DFT results

a free-standing (110) film of 6 cation layers cut from tetragonal (P42/nmc) Hf0.5Zr0.5O2, indexed on a 3.6 × 3.6 × 5.2 Å cell, Hf and Zr in alternate planes, with 2 HF taken up on each face per 26 Å² cell
functional: r²SCAN+rVV10
remark: not checked against measurements
energy of the crystal that it was cut from relative to the bulk monoclinic (P21/c) phase: 94.9 meV per cation

gaseous POBr, name: bromooxophosphorus
functional: binary-encounter-Bethe (BEB) theory on Hartree-Fock orbitals with an ωB97M-V threshold
remark: not checked against measurements
total electron-impact ionization cross section at 12 eV: 0.147 Å²
total electron-impact ionization cross section at 15 eV: 1.11 Å²
total electron-impact ionization cross section at 20 eV: 2.92 Å²
total electron-impact ionization cross section at 30 eV: 5.44 Å²
total electron-impact ionization cross section at 50 eV: 7.45 Å²
total electron-impact ionization cross section at 70 eV: 7.85 Å²

single Mn atom on freestanding monolayer h-BN with a divacancy
functional: RPBE on r²SCAN+rVV10 geometries
remark: the same calculation in r2SCAN+rVV10 missed its lab check
binding energy (at its deepest site, against the free atom, positive if bound): 6.07 eV
energy relative to the free atom (at the transition state for passing through): -5.94 eV
energy relative to an adatom on the pristine sheet (at its deepest site): -6.14 eV
energy relative to an adatom on the pristine sheet (at the transition state for passing through): -6.02 eV

gas-phase dissociation GaHMeCl⁺ → GaHMe + Cl⁺
functional: ωB97M-V//ωB97X-D3(BJ)
remark: not checked against measurements
dissociation energy at 0 K: 7.84 eV